{"compound": "bare p(2×2)-reconstructed Si0.5Ge0.5(100) with buckled dimers", "system": "etch step PF3(g) → F (on 1 Si) + PF2 (on 1 Ge) (PF3 breaking its P-F bond), 1.22 nm² surface cell", "method": "transition-state theory on HSE06-D3(BJ)//r²SCAN+rVV10", "remark": "not checked against measurements; a higher saddle may lie on the way; one random arrangement of the alloy", "base-10 logarithm of the reaction rate in s⁻¹ per unoccupied site, starting from the gaseous reactant at 1 Torr and 250 °C": 3.3, "base-10 logarithm of the reaction rate in s⁻¹ per unoccupied site, starting from the gaseous reactant at 1 Torr and 600 °C": 2.7, "common logarithm of the rate coefficient in s⁻¹ for crossing the barrier from the adsorbed state at 25 °C": 1.1, "common logarithm of the rate coefficient in s⁻¹ for crossing the barrier from the adsorbed state at 250 °C": 6.2, "common logarithm of the rate coefficient in s⁻¹ for crossing the barrier from the adsorbed state at 600 °C": 8.9}
{"compound": "amorphous SiO2 with 4.1 F per nm²", "system": "etch step (*O)SiF3 + CF3(g) → *O• + SiF3(CF3)(g) (CF3• breaking the last Si-O back bond, from the Si side; once the site has reacted with 2 HF), at a site where one Si atom starts bonded to F at 1.56, F at 1.57, F at 1.57, O at 1.60 Å, 1.45 nm² cell", "method": "transition-state theory on HSE06-D3(BJ)//r²SCAN+rVV10", "remark": "this method missed its lab check on barriers; a lower path may exist; one patch of a glass that a learned potential made; one site of one small amorphous model; semilocal DFT tends to lower or remove radicals' barriers; the surface is metastable, as it has a lower form", "log10 of the rate per vacant site in s⁻¹ for barrier crossing from the gas phase, 1 Torr and 25 °C": -55.5, "log10 of the rate per vacant site in s⁻¹ for barrier crossing from the gas phase, 1 Torr and 250 °C": -31.6, "log10 of the rate per vacant site in s⁻¹ for barrier crossing from the gas phase, 1 Torr and 600 °C": -18.7, "log10 of the unimolecular rate constant in s⁻¹ at 25 °C, adsorbed state to transition state": -46.4}
{"compound": "clean Ni(111) surface", "system": "etch step NF3(g) → 2 F (each on 3 Ni) + NF (on 3 Ni) (NF3 breaking its N-F bond), 0.83 nm² surface cell", "method": "transition-state theory on r²SCAN+rVV10", "remark": "not checked against measurements", "log10 of the rate per vacant site in s⁻¹ for barrier crossing from the gas phase, 1 Torr and 600 °C": 4.2}
{"compound": "bare (110) surface of In0.5Ga0.5As", "system": "etch step *AsH + HF(g) → F (on 1 Ga) + *AsH-H (HF splitting its H-F bond; once the site has reacted with 1 HF), 1.46 nm² surface cell", "method": "transition-state theory on RPBE//r²SCAN+rVV10", "remark": "not checked against measurements; a lower path may exist; the alloy is an ordered stand-in", "base-10 logarithm of the reaction rate in s⁻¹ per unoccupied site, starting from the gaseous reactant at 1 Torr and 250 °C": -2.7, "base-10 logarithm of the reaction rate in s⁻¹ per unoccupied site, starting from the gaseous reactant at 1 Torr and 600 °C": 0.1, "common logarithm of the rate coefficient in s⁻¹ for crossing the barrier from the adsorbed state at 25 °C": -6.9, "common logarithm of the rate coefficient in s⁻¹ for crossing the barrier from the adsorbed state at 250 °C": 2.4, "common logarithm of the rate coefficient in s⁻¹ for crossing the barrier from the adsorbed state at 600 °C": 7.5}
{"compound": "clean AlAs(001)-c(4×4)β", "system": "reaction Si2H6(g) → SiH3* + SiH3* (dissociative adsorption) at the two atoms of one dimer (bare As and bare As), the dimer is the middle one of its block, 1.28 nm² cell", "method": "transition-state theory on r²SCAN+rVV10", "remark": "this method missed its lab check on barriers", "base-10 logarithm of the forward reaction rate (s⁻¹ per vacant site) for the gaseous reactant at 1 Torr and 400 °C": -8.8, "base-10 logarithm of the forward reaction rate (s⁻¹ per vacant site) for the gaseous reactant at 1 Torr and 550 °C": -6.7, "base-10 logarithm of the forward reaction rate (s⁻¹ per vacant site) for the gaseous reactant at 1 Torr and 700 °C": -5.2, "common logarithm of the rate coefficient in s⁻¹ for reaction from the adsorbed state at T = 400 °C": -1.1, "common logarithm of the rate coefficient in s⁻¹ for reaction from the adsorbed state at T = 550 °C": 1.3, "common logarithm of the rate coefficient in s⁻¹ for reaction from the adsorbed state at T = 700 °C": 3.0}
{"compound": "clean Si(111)-2×2 with adatoms", "system": "reaction GeH3Cl(g) → GeH3* + Cl* (dissociative adsorption; GeH3 goes to the Si rest atom and Cl to the Si adatom) at an adatom and the nearest rest atom (bare Si and bare Si), 1.54 nm² cell", "method": "transition-state theory on HSE06-D3(BJ)//r²SCAN+rVV10", "remark": "r2SCAN+rVV10 missed its lab check on barriers", "log₁₀ of the rate of crossing the barrier from the gas, per free site, in s⁻¹, at p = 1 Torr and T = 400 °C": 1.9, "log₁₀ of the rate of crossing the barrier from the gas, per free site, in s⁻¹, at p = 1 Torr and T = 600 °C": 2.1, "log₁₀ of the rate of crossing the barrier from the gas, per free site, in s⁻¹, at p = 1 Torr and T = 800 °C": 2.2, "log₁₀ of the rate of crossing the barrier from the gas, per free site, in s⁻¹, at p = 1 Torr and T = 1000 °C": 2.4, "log10 of the rate coefficient in s⁻¹ for crossing the barrier out of the adsorbed state at 400 °C": 9.0, "log10 of the rate coefficient in s⁻¹ for crossing the barrier out of the adsorbed state at 600 °C": 9.8}
{"compound": "otherwise bare InAs(110)", "system": "reaction AsH3(g) + CH3* → AsH2* + CH4(g) (exchange with a surface group; the molecule's H atom bonds to the surface group's C atom, and the rest of the molecule stays on the surface) at a surface In atom, next to an H-covered As atom, in-plane cell area 1.57 nm²", "method": "transition-state theory on r²SCAN+rVV10", "remark": "not checked against measurements", "log₁₀ of the rate of crossing the barrier from the gas, per free site, in s⁻¹, at p = 1 Torr and T = 400 °C": -0.3, "log₁₀ of the rate of crossing the barrier from the gas, per free site, in s⁻¹, at p = 1 Torr and T = 550 °C": 0.2, "log₁₀ of the rate of crossing the barrier from the gas, per free site, in s⁻¹, at p = 1 Torr and T = 700 °C": 0.5, "log10 of the rate coefficient in s⁻¹ for crossing the barrier out of the adsorbed state at 400 °C": 5.3, "log10 of the rate coefficient in s⁻¹ for crossing the barrier out of the adsorbed state at 550 °C": 6.4, "log10 of the rate coefficient in s⁻¹ for crossing the barrier out of the adsorbed state at 700 °C": 7.1}
{"compound": "bare GaAs(110)", "system": "reaction MeOH → OMe* + H* (dissociative adsorption), 1.35 nm² cell", "method": "transition-state theory on RPBE//r²SCAN+rVV10", "remark": "r2SCAN+rVV10 missed its lab check on barriers", "log₁₀ of the rate of crossing the barrier from the gas, per free site, in s⁻¹, at p = 1 Torr and T = 100 °C": -11.5, "log₁₀ of the rate of crossing the barrier from the gas, per free site, in s⁻¹, at p = 1 Torr and T = 200 °C": -8.8, "log₁₀ of the rate of crossing the barrier from the gas, per free site, in s⁻¹, at p = 1 Torr and T = 300 °C": -6.9, "log₁₀ of the rate of crossing the barrier from the gas, per free site, in s⁻¹, at p = 1 Torr and T = 400 °C": -5.6, "log10 of the rate coefficient in s⁻¹ for crossing the barrier out of the adsorbed state at 100 °C": -3.5, "log10 of the rate coefficient in s⁻¹ for crossing the barrier out of the adsorbed state at 200 °C": -0.1}